DFT results

NbVN2 in Fdd2 by WC (remark: doubtful: it includes the strain energy of another functional's geometry) -> ΔE vs. Imm2 order 6.613 meV atom⁻¹
monoclinic Cu2Se3Si in Cm, Cm site ordering, fraction of unlike pairs = 56% by r²SCAN -> ΔE vs. Imm2 order 0.000 meV atom⁻¹
orthorhombic antimony arsenide in Pmma, Pmma site ordering, fraction of unlike pairs = 67% by PET-OMAD-S (machine-learned potential) (remark: doubtful: it includes the strain energy of another functional's geometry) -> ΔE vs. Imm2 order 49.00 meV atom⁻¹
triclinic BiInPd4Sb2 in P1 by DFT-LDA (remark: doubtful: it includes the strain energy of another functional's geometry) -> ΔE vs. Imm2 order -7.652 meV atom⁻¹